Simulation summary

Crystal; Space group; System; Functional; Remark; Result; measured
tetragonal perovskite RuSrO3; I4/mcm, No. 140; -; revTPSS; -; "density of states within about 0.2 eV of the Fermi level 0.322 states/eV per atom; spin polarisation near the Fermi level -51.76 %; largest spin moment on one atom 1.348 μB"; RuSrO3 (perovskite, Pnma): ordered moment = 1.4 μB (for Ru, neutron diffraction)
Cu2AgNi; I-4m2, No. 119; uniaxial [110] strain of +2.4%, laterally clamped; DFT (LDA); -; "density of states within about 0.2 eV of the Fermi level 0.464 states/eV per atom; mean Fermi velocity 5.751 10⁵ m/s; energy relative to the unstrained cell 5.758 meV/atom; uniaxial stress, positive in tension 6.068 GPa"; -
WMo2GeSi5; Cm; -; DFT (LDA); -; density of states within about 0.2 eV of the Fermi level 0.096 states/eV per atom; -
FeCo3; C2/m, No. 12; -; DFT-PBE; -; "density of states within about 0.2 eV of the Fermi level 0.919 states/eV per atom; mean Fermi velocity 3.105 10⁵ m/s; spin polarisation near the Fermi level -66.94 %; largest spin moment on one atom 2.633 μB"; -
VHf3N4; Pm-3m, No. 221; -; DFT-PBEsol; doubtful; "density of states within about 0.2 eV of the Fermi level 0.579 states/eV per atom; shear modulus (Hill average) 168.2 GPa; Young's modulus (Hill average) 424.4 GPa; elastic constant C11 624.8 GPa; elastic constant C12 132.2 GPa; elastic constant C44 129.8 GPa"; -
ordered Pd2Ge0.5Si0.5; P-6m2, No. 187; -; DFT (r2SCAN); -; density of states within about 0.2 eV of the Fermi level 0.460 states/eV per atom; -
ZnTeCl; P2_1/m, No. 11; -; DFT (LDA); doubtful; density of states within about 0.2 eV of the Fermi level 0.146 states/eV per atom; -
Ni2Cu5; R-3m; +2.4% biaxial strain in the (0001) plane, other dimensions held; DFT (LDA); -; "density of states within about 0.2 eV of the Fermi level 0.552 states/eV per atom; energy relative to the unstrained cell 16.75 meV/atom; mean in-plane stress, positive in tension 10.07 GPa"; -
TiTa3C4; Pm-3m, No. 221; -; DFT-PBEsol; -; density of states within about 0.2 eV of the Fermi level 0.293 states/eV per atom; -
Bi4NiCr3; P-3m1, No. 164; in the Cr3NiSb4 lattice; LAK; -; "density of states within about 0.2 eV of the Fermi level 0.340 states/eV per atom; spin polarisation near the Fermi level 60.52 %; largest spin moment on one atom 3.582 μB"; -
hexagonal close-packed Re; -; at p = 2.5 GPa; optB88-vdW; -; "density of states within about 0.2 eV of the Fermi level 0.875 states/eV per atom; mean Fermi velocity 5.555 10⁵ m/s"; -
MoTaS3Se; P3m1, No. 156; (0001) in-plane biaxial strain of +2%, no out-of-plane cell relaxation; PBE+D3(BJ); -; "density of states within about 0.2 eV of the Fermi level 0.422 states/eV per atom; energy relative to the unstrained cell 11.09 meV/atom; mean in-plane stress, positive in tension 4.778 GPa"; -
GeSi3C3Sn; P3m1, No. 156; -; DFT-PBE; -; density of states within about 0.2 eV of the Fermi level 0.143 states/eV per atom; -
Ni6Si2Ge; P-6; on the lattice of Pd6Si2Ge; DFT-PBEsol; -; density of states within about 0.2 eV of the Fermi level 0.379 states/eV per atom; -
VW4N5; I4/m, No. 87; -; DFT (LDA); -; "density of states within about 0.2 eV of the Fermi level 0.564 states/eV per atom; spin polarisation near the Fermi level 54.79 %; largest spin moment on one atom 1.637 μB"; -
RuCoAl2; P4/mmm; +4.5% shear strain between [110] and [001]; LAK; -; "density of states within about 0.2 eV of the Fermi level 0.428 states/eV per atom; mean Fermi velocity 5.004 10⁵ m/s; energy relative to the unstrained cell 10.96 meV/atom; shear stress 6.147 GPa"; -